Simulation summary

We ran r2SCAN+rVV10 on hexagonal CaCsI3 (#194) and found that its energy of formation is -1.83 eV/atom. We ran r2SCAN on monoclinic Zr2Cu2Te5 (#12) (spin-paired calculation) and found that its energy of formation is -0.70 eV/atom. When NaSiBO4 (P63) is calculated with r2SCAN+rVV10, the energy of formation is -2.76 eV/atom. We ran r2SCAN on hexagonal PtPd (#194) and found that its energy of formation is -0.02 eV/atom. When rhombohedral Cu8Li15Sb6 (#166) is calculated with r2SCAN, the energy of formation is -0.39 eV/atom. We ran r2SCAN on Rb2W4O13 (P2) and found that its energy of formation is -2.36 eV/atom. When tetragonal Rh2MnMo (#139) is calculated with r2SCAN, the energy of formation is -0.24 eV/atom. When orthorhombic VTlO3 (#57) is calculated with HSE06+D3, the energy of formation is -1.93 eV/atom.